We ran PET-OMat-S (machine-learned potential) on the (11$\bar{2}$0) surface plane of SrAgAs in P6$_{3}$/mmc (8.9 Å thick) and found that its surface formation energy is 0.7 J/m2.
We ran DFT (PBEsol) on the (100) surface plane of WCrSi$_{4}$ in Cmmm (9.0 Å thick) (remark: doubtful: it includes the strain energy of another functional's geometry) and found that its surface formation energy is 2.4 J/m2.
When the (100) surface of BiCuSeO in P4/nmm (4.0 Å film) is calculated with PBE+U (remark: doubtful: it includes the strain energy of another functional's geometry), the surface formation energy is 0.3 J/m2.
We ran DFT (PBEsol) on the (110) surface plane of fluorite-type CoSi$_{2}$ in Fm$\bar{3}$m (3.8 Å thick) and found that its surface formation energy is 1.9 J/m2.
When the (001) surface plane of LiBeAs in P4/nmm (18.2 Å thick) is calculated with DFT (LDA), the surface formation energy is 0.4 J/m2.
We ran DFT (PBEsol) on the (110) surface plane of half-Heusler ZrCoSb (10.8 Å thick) (remark: doubtful: it includes the strain energy of another functional's geometry) and found that its surface formation energy is 2.0 J/m2.
When the (11$\bar{2}$0) surface plane of WC-type NbN (7.4 Å thick) is calculated with DFT (PBE), the surface formation energy is 2.8 J/m2.
When the (111) surface plane of ceria (CeO$_{2}$) in Fm$\bar{3}$m (6.3 Å thick) is calculated with DFT (r2SCAN), the surface formation energy is 0.9 J/m2. Experimentally, CeO2 (Fm-3m) has a mean surface energy of 1.16 J/m² (surface enthalpy, anhydrous surface, averaged over facets, calorimetry on nanoparticles).
We ran DFT (PBE) on the (110) surface of Fe2PtPd in Pmmm (6.5 Å film) (remark: doubtful: it includes the strain energy of another functional's geometry) and found that its surface formation energy is 1.7 J/m2.
We ran PET-OMat-S (machine-learned potential) on the (11$\bar{2}$0) surface plane of ordered PbS$_{0.5}$Se$_{0.5}$ in R$\bar{3}$m (8.6 Å thick) and found that its surface formation energy is 0.2 J/m2.
When the (001) surface of CsI in Fm-3m (15.6 Å film) is calculated with DFT (PBE), the surface formation energy is 0.1 J/m2.
When the (110) surface plane of Nb$_{4}$Ta$_{2}$C$_{3}$ in C2/m (9.2 Å thick) is calculated with DFT (PBE), the surface formation energy is 3.2 J/m2.
We ran DFT (r2SCAN) on the (001) surface of FeSi-type OsSi in P213 (9.6 Å film) and found that its surface formation energy is 2.9 J/m2.
When the (110) surface plane of c-BN (7.7 Å thick) is calculated with DFT (r2SCAN), the surface formation energy is 3.0 J/m2.
We ran DFT (r2SCAN) on the (010) surface plane of ZrGeO$_{4}$ in Cmmm (10.0 Å thick) and found that its surface formation energy is 1.4 J/m2.
We ran DFT (PBEsol) on the (111) surface plane of K$_{2}$MoCl$_{6}$ in Fm$\bar{3}$m (5.6 Å thick) and found that its surface formation energy is 0.1 J/m2.
We ran DFT (PBE) on the (001) surface plane of Zr$_{3}$CN$_{2}$ in Immm (14.6 Å thick) (remark: doubtful: it includes the strain energy of another functional's geometry) and found that its surface formation energy is 2.4 J/m2.
We ran MACE-MPA-0 (machine-learned potential) on the (001) surface plane of InAs in Pa$\bar{3}$ (7.5 Å thick) (remark: doubtful: the cells may differ in a second way, such as a distortion that only some of them made, so their differences needn't come from the stated change) and found that its surface formation energy is 0.2 J/m2. Experiment gives InAs (F-43m) a surface energy of 0.43 J/m² (single crystal, (110) face, indentation).
We ran SevenNet-0 (machine-learned potential) on the (100) surface of TaNbC2 in C2/m (6.3 Å film) and found that its surface formation energy is 2.8 J/m2.
When the (001) surface plane of Pd in Fd$\bar{3}$m (6.6 Å thick) is calculated with EAM (force field), the surface formation energy is 1.7 J/m2. When Pd (fcc, Fm-3m) is measured, the mean surface energy is 2.1 J/m².
When the (001) surface plane of NaSbO$_{2}$ in C2/c (4.4 Å thick) is calculated with vdW-DF-cx (remark: doubtful: it includes the strain energy of another functional's geometry), the surface formation energy is 0.5 J/m2.
We ran DFT (PBEsol) on the (010) surface plane of TiNbSi$_{4}$ in Amm2 (5.3 Å thick) and found that its surface formation energy is 2.2 J/m2.
When the (001) surface plane of CaI$_{2}$ in Pnnm (9.1 Å thick) is calculated with DFT (LDA), the surface formation energy is 0.4 J/m2.
When the (11$\bar{2}$0) surface plane of PdInSn in P3m1 (5.1 Å thick) is calculated with DFT (PBE), the surface formation energy is 0.6 J/m2.